Formula & Space group & System & Functional & Remark & Result \\
\hline
gas-phase dissociation Hf(NH2)3(NMe2)⁺ → Hf(NH2)3 + NMe2⁺ & - & - & ωB97M-V//ωB97X-D3(BJ) & not checked against measurements; a ground state's spin is unsure; the ion is taken intact, though it has a lower isomer & E_diss at 0 K 5.68 eV \\
gas-phase reaction CH2CHCHCCH2 → CH2CHCHCCH + H & - & - & PBE0-D3(BJ) & - & ΔH_r(T = 298 K) 341.5 kJ mol⁻¹; ΔS_rxn (298 K, 1 bar) 118 J/(mol K) \\
B-ditantalum pentoxide & C2/c & ruthenium interstitial & HSE06 hybrid DFT & - & shortest Ru–O bond length, q = +6 1.78 Å; shortest Ru–O bond length, q = +5 1.89 Å; shortest Ru–O bond length, q = +4 1.90 Å; shortest Ru–O bond length, q = +3 1.97 Å; shortest Ru–O bond length, q = +2 2.04 Å; shortest Ru–O bond length, q = 0 2.00 Å \\
Si–Si bond breaking by HF attack on Si(OH)F2-SiH3 in water (cluster model for Si) & - & 3 additional explicit water molecules, 1 M etchant, associative mechanism & r²SCAN-D4/SMD//B3LYP-D4 & this method missed its lab check & ΔG_PC relative to isolated reactants (T = 25 °C) -94.0 kJ mol⁻¹ \\
bare Ru(0001) slab & - & bis(ethylcyclopentadienyl)ruthenium adsorbed on a full inhibitor layer of hexanethiol (bound by HexSH → C6H13S* + ½ H2; 5.7 per nm²), less one molecule per cell,, 1.57 nm² supercell, gas pressure 10 Pa & transition-state theory on rev-vdW-DF2//r²SCAN+rVV10 & not checked against measurements; with estimated vibrations & log10(equilibrium coverage) of the molecularly adsorbed species at 250 °C, as a fraction of sites and with reactions neglected -10.4 \\
NbGe2 & P6222 & r2SCAN structure & r²SCAN + SOC & - & resistivity–mean free path product for transport along a, constant-λ approximation 17.5 ×10⁻¹⁶ Ω m²; ρ₀λ product along c (constant mean free path approximation) 18.7 ×10⁻¹⁶ Ω m²; resistivity times electron mean free path (same λ for all states, from the directional mean of the conductivity) 17.9 ×10⁻¹⁶ Ω m² \\
V_O + N near the interface of a-HfO2 on a-In2O3 & - & z = 6.5 Å into amorphous In2O3, with z = 0 at interface 1 & HSE06 hybrid DFT & one site in one model & total spin magnetic moment (q = +4) 1 μB; N–O bond length, the shortest bond of the N atom, in charge state +4 1.315 Å; IAO charge of the N atom, charge state +4 0.12 e; largest Hirshfeld atomic magnetic moment, on N, in charge state +4 0.49 μB \\
ZrO2:Zn (3.12 cat%) in the monoclinic P21/c phase with compensating V_O on 1.56% of sites & - & zero pressure, one Zr31ZnO63 SQS & r2SCAN meta-GGA & not checked against measurements & energy relative to the polar orthorhombic Pca2_1 phase -50.1 meV per formula unit \\
elementary step cyclo[C(CHCH3)CHCHCHCH]* → cyclo[C(CHCH2)CHCHCHCH]* + H* on the Mo(110) surface & - & - & harmonic transition-state theory on optB88-vdW//rev-vdW-DF2 & the same calculation in rev-vdW-DF2 missed its lab check on barriers & log10 of the rate constant of the forward reaction in s⁻¹ at 200 °C 9.8; log10 of the rate constant of the forward reaction in s⁻¹ at 300 °C 10.3; log10 of the rate constant of the forward reaction in s⁻¹ at 400 °C 10.7; lg(k_rev/s⁻¹) at 300 °C, site-normalised, unit coverages 3.5; log₁₀ of the surface reaction probability per collision from the gas phase at 300 °C 0.0 \\
reaction of the F⁻ anion with GeF3–SnH3 (model compound for GeSn) that cleaves the Ge–Sn linkage in water & - & 3 additional explicit water molecules, 1 M etchant, associative mechanism & r²SCAN-D4/SMD//B3LYP-D4 & this method missed its lab check; the change with temperature is unreliable & log10 k (Eyring, per bond, k in s⁻¹, 80 °C, 1 M etchant) -2.7 \\
the gas-phase dissociative ionization e⁻ + WCl3Br → WCl3 + Br⁺ + 2 e⁻ & - & - & PBE0-D3(BJ)//ωB97X-D3(BJ) & not checked against measurements & minimum energy thermochemically required for the reaction at 0 K 15.00 eV \\
N2O adsorbed on a freestanding MoS2 monolayer with one S vacancy per 16 top-layer S sites & - & non-dissociative adsorption, θ = 0.72 nm⁻² & rev-vdW-DF2//r²SCAN+rVV10 & not checked against measurements; at best metastable, as a reacted form is lower in r2SCAN+rVV10 & E_ad (negative values indicate attraction to the surface) -1.84 eV \\
gas-phase ion-pair formation e⁻ + RhMeF → RhF⁻ + CH3⁺ + e⁻ & - & - & B2GP-PLYP-D3(BJ)//ωB97X-D3(BJ) & not checked against measurements; a ground state's spin is unsure & minimum energy thermochemically required for the reaction at 0 K 10.70 eV \\
orthorhombic Pca2_1 ZrO2 doped with Ge on 6.25% of the cation sites, with uncompensated vacancies on 1.56% of the O sites & - & unstressed, a single quasi-random Zr30Ge2O63 supercell, uniform P reversal in which polar and spacer layers trade places & r²SCAN+rVV10 & - & mean anion displacement between the two polarization states, relative to the cations 0.484 Å; effective charge per anion over the polarisation reversal path -1.95 e \\
Cl-covered Si(110) & - & reaction AsH3(g) + Cl* → AsH2* + HCl(g) (exchange with a surface group; the two bonds swap partners) at a surface Si atom, 1.25 nm² cell & HSE06-D3(BJ)//r²SCAN+rVV10 with a ωB97M-V cluster correction & not checked against measurements; includes a rearrangement after desorption; includes the strain of a crowded layer & effective barrier with desorption included (largest climb from any state to a later one along the reaction path) 3.32 eV \\
bare TiN(100) & - & TiCl4 adsorbed on a full inhibitor layer of acetic acid (bound by AcOH → C2H3O2* + ½ H2; 5.6 per nm²), less one molecule per cell,, 1.78 nm² cell & transition-state theory on optB88-vdW//r²SCAN+rVV10 & not checked against measurements; with estimated vibrations & activation energy for molecular desorption from the Arrhenius equation at 250 °C 1.64 eV; log10 of the rate constant for non-dissociative desorption in s⁻¹ at 150 °C -1.4; log10 of the rate constant for non-dissociative desorption in s⁻¹ at 250 °C 2.4; log10 of the rate constant for non-dissociative desorption in s⁻¹ at 350 °C 4.9 \\